At the PET-OMAD-S (machine-learned potential) level, Sc substituting for Zr in Hf2ZrRhAu2Al3 in Amm2 (1 in 4) shows an energy of substitution of -0.13 eV.

According to r2SCAN meta-GGA, W substituting for Mo (14-fold site) in Mo4Cr3 in Cmmm (1 in 16) has an electronic density of states near the Fermi level (within about 0.4 eV) of 0.893 states/eV per atom.

At the HSE06 hybrid DFT level, HgSnAs2 in I-42d shows a theoretical energy of the lowest unoccupied state relative to the highest occupied state of 0.026 eV.

According to r2SCAN+D3(BJ), the point defect Sb_Te (next to 1 Ga and 2 In) in a sheet of Ga₄In₂Te₃S₃ (x_Sb = 11.1%) (remark: doubtful) has a WF of 5.44 eV.

At the HSE06 hybrid DFT level, the point defect Sc_Ag in InAgSe₂ in R3̄m (x_Sc = 14.3%) shows an electronic density of states near the Fermi level (within about 0.4 eV) of 0.129 states/eV per atom.

According to rVV10, an isolated sheet of PdPt₃Se₈ in R3̄m (2-layer-thick film) has a cleaving energy of 0.45 J/m².

According to rSCAN, the point defect P_Te in PbTe₂ in I4/mcm (1 of 16 replaced) (remark: doubtful: it includes the strain energy of another functional's geometry) has an energy of substitution of 0.94 eV.

At the DFT-LDA level, Ni₂HfTe₃ in C2/m shows a theoretical E_g of 0.00 eV.

At the r2SCAN+D3(BJ) level, a neutral In vacancy (site 1 of 5) in In5AlAs2Sb4 in P1 (36-atom cell) shows a theoretical largest E_g near the Fermi energy of 0.333 eV and a theoretical energy of the lowest unoccupied state relative to the highest occupied state of 0.000 eV.

At the HSE06 hybrid DFT level, a (0001)-oriented surface of CoMgO₃ in R3̄ (film 18.0 angstroms in thickness) shows a magnetic moment of 0.20 μB per atom.

At the r2SCAN meta-GGA level, a (100)-oriented surface of CoFe₃Mn in Imm2 (film 6.0 angstroms in thickness) (remark: doubtful: it includes the strain energy of another functional's geometry) shows a surface energy σ of 1.83 J/m².

According to DFT (PBEsol), the point defect V_As⁰ (next to 3 Ga and 1 In) in GaInAsSb in P1 (32-atom supercell, referenced to the pure elements) (remark: doubtful: a label or description may not fit the structure that was computed) has a defect formation enthalpy ΔH_f of 2.33 eV.

According to HSE06 hybrid DFT, the point defect Pb_In in Al₂InAs₃ in Cc (1 of 8 replaced) has a theoretical largest E_g near the Fermi energy of 1.181 eV and a theoretical energy of the lowest unoccupied state relative to the highest occupied state of 0.000 eV.

At the DFT (PBEsol) level, Ti2GeO6 in C222 shows a relative permittivity ε_r (electronic contribution, averaged over directions) of 3.234 and an orientationally averaged refractive index in the long-wavelength limit of 1.798.

At the HSE12s level, Sn₂Cd₂AsSb₃ in C2 shows a theoretical energy of the lowest unoccupied state relative to the highest occupied state of 0.121 eV.

According to PBEsol+SOC, Fe₃LiC in Pm3̄m has a magnetic moment of 1.00 μB per atom.

At the HISS level, a (010)-oriented surface of Al₄Cu₂Co in Cm (film 4.1 angstroms in thickness) shows a magnetic moment of 0.26 μB per atom.

At the AM05 level, the point defect V_Mo⁰ in Mo₂Ti₂C₃ in R3̄m (simulation box of 28 atoms) shows an electronic density of states near the Fermi level (within about 0.4 eV) of 0.393 states/eV per atom.

According to N12, a (101̄0)-oriented surface of MgZn2-type Mg₂Ba (film 17.0 angstroms in thickness) has a WF of 2.15 eV.

According to DFT (PBEsol), Na₄Ba₄SeS₃F₄ in I4mm has an electron band mass of 0.36 mₑ.

According to HSE06 hybrid DFT, the point defect C_B in Ni₄LaB in P6/mmm (1 of 6 replaced) has an electronic density of states near the Fermi level (within about 0.4 eV) of 0.362 states/eV per atom.

At the DFT (PBEsol) level, Sc2RhZn in Fm-3m shows an enthalpy of formation of -0.66 eV per atom.

At the HSE06 hybrid DFT level, Ru₃VSi₂ in P4/mmm shows an electronic density of states near the Fermi level (within about 0.2 eV) of 0.224 states/eV per atom and a degree of spin polarisation around E_F of 59.02 %.

At the PBEsol+DMFT level, a (100)-oriented surface of CoGe in Pnma (film 5.4 angstroms in thickness) shows a largest screened d-shell local moment in the paramagnetic phase of 0.887 μB, a maximum instantaneous local moment of a d shell of 1.578 μB and a quasiparticle mass renormalization of 2.945.